According to HSE06, a Si dangling bond (backed by three Si, a centre of the Pb family) near the interface of Si(001)/SiO₂ interface, model 3 (0.9 Å into the Si from interface 1, total charge 0, reaction: Si-H + HF → Si-F + H2) (remark: one path at one site in one model; the products have a lower arrangement; not checked against measurements) has a final-state energy minus the summed energies of the separate neutral passivated site and gas-phase HF molecule of -0.45 eV.